DFT results

[DFT (PBEsol)] MgSc2N (R-3m) (remark: without LO-TO splitting): highest-frequency Γ mode without LO–TO splitting = 475 cm^-1